Simulation summary

[r2SCAN+rVV10] clean W(110), inhibitor layer of benzaldehyde (bound by benzaldehyde → C7H5O* + ½ H2), 1.48 nm² supercell, coverage of 0.7 molecules/nm²: vdW surface coverage fraction = 0.28, diameter of the widest gap between adsorbed molecules = 8.2 angstrom, average height of each molecule's highest atom above the surface = 2.9 angstrom
[r2SCAN+rVV10] amorphous SiO₂ with 4.1 OH/nm², inhibitor layer of trimethoxy(propyl)silane (bound by Si(nPr)(OMe)3 + H* → SiC5H13O2* + CH4O), 1.45 nm² supercell, coverage of 0.7 molecules/nm² (remark: one patch of a glass that a learned potential made; the slab has a lower form; this layer may not form): vdW surface coverage fraction = 0.32, diameter of the widest gap between adsorbed molecules = 8.5 angstrom, average height of each molecule's highest atom above the surface = 4.5 angstrom
[r2SCAN+rVV10] clean Ru(0001), inhibitor layer of acetylacetone (enol) (bound by Hacac → C5H7O2* + ½ H2), 1.57 nm² supercell, coverage of 0.6 molecules/nm²: vdW surface coverage fraction = 0.25, diameter of the widest gap between adsorbed molecules = 8.7 angstrom, average height of each molecule's highest atom above the surface = 3.7 angstrom